DFT results

ωB97M-V//ωB97X-D3(BJ) gives gaseous TiF (name: titanium monofluoride) a change in the cation's energy on relaxing from the neutral's geometry of -0.05 eV and a change in the anion's energy on relaxing from the neutral's geometry of -0.02 eV.

ωB97M-V//ωB97X-D3(BJ) gives gaseous P(O)H2 (name: dihydridooxophosphorus) a change in the cation's energy on relaxing from the neutral's geometry of -0.88 eV and a change in the anion's energy on relaxing from the neutral's geometry of -0.44 eV.

ωB97M-V//ωB97X-D3(BJ) predicts that gaseous PCl2(OiPr) (name: dichloro(isopropoxy)phosphine) has a change in the cation's energy on relaxing from the neutral's geometry of -0.90 eV.

ωB97M-V//ωB97X-D3(BJ) predicts that gaseous TaOCl2 (name: dichlorooxotantalum) has a change in the cation's energy on relaxing from the neutral's geometry of -0.44 eV and a change in the anion's energy on relaxing from the neutral's geometry of -0.05 eV.

ωB97M-V//ωB97X-D3(BJ) gives gaseous SiH3(OCH2CF3) (name: (2,2,2-trifluoroethoxy)silane) a change in the cation's energy on relaxing from the neutral's geometry (the cation is in loosely held pieces) of -0.55 eV.

ωB97M-V//ωB97X-D3(BJ) gives gaseous CaH2 (name: calcium dihydride) a change in the cation's energy on relaxing from the neutral's geometry (the cation is rearranged) of -2.23 eV and a change in the anion's energy on relaxing from the neutral's geometry of -0.37 eV.

ωB97M-V//ωB97X-D3(BJ) gives gaseous SnF2(OH)2 (name: difluorodihydroxotin) a change in the cation's energy on relaxing from the neutral's geometry of -1.11 eV and a change in the anion's energy on relaxing from the neutral's geometry of -1.05 eV.

ωB97M-V//ωB97X-D3(BJ) gives gaseous MoH3 (name: molybdenum trihydride) a change in the cation's energy on relaxing from the neutral's geometry (the cation is rearranged) of -1.44 eV and a change in the anion's energy on relaxing from the neutral's geometry of -0.63 eV.

ωB97M-V//ωB97X-D3(BJ) predicts that gaseous TeH(OSiMe3) (name: hydrido(trimethylsiloxo)tellurium) has a change in the cation's energy on relaxing from the neutral's geometry of -0.37 eV.

ωB97M-V//ωB97X-D3(BJ) predicts that gaseous BBrI (name: bromoiodoboron) has a change in the cation's energy on relaxing from the neutral's geometry of -1.23 eV and a change in the anion's energy on relaxing from the neutral's geometry of -0.81 eV.

ωB97M-V//ωB97X-D3(BJ) gives gaseous SbBr2 (name: antimony dibromide) a change in the cation's energy on relaxing from the neutral's geometry of -0.10 eV.

ωB97M-V//ωB97X-D3(BJ) predicts that gaseous SiH2(NMe2)2 (name: bis(dimethylamino)silane) has a change in the cation's energy on relaxing from the neutral's geometry of -0.57 eV.

ωB97M-V//ωB97X-D3(BJ) predicts that gaseous MnMe(CO)3 (name: tricarbonyl(methyl)manganese) (remark: a ground state's spin is unsure) has a change in the cation's energy on relaxing from the neutral's geometry of -1.79 eV and a change in the anion's energy on relaxing from the neutral's geometry of -0.32 eV.

ωB97M-V//ωB97X-D3(BJ) gives gaseous ZrCp2Me (name: bis(cyclopentadienyl)(methyl)zirconium) a change in the cation's energy on relaxing from the neutral's geometry of -0.07 eV.

ωB97M-V//ωB97X-D3(BJ) predicts that gaseous 4-NCC6H4NH2 (name: 4-aminobenzonitrile) has a change in the cation's energy on relaxing from the neutral's geometry of -0.26 eV.

ωB97M-V//ωB97X-D3(BJ) predicts that gaseous SbO2Cl (name: chlorodioxoantimony) has a change in the cation's energy on relaxing from the neutral's geometry of -0.51 eV and a change in the anion's energy on relaxing from the neutral's geometry of -1.44 eV.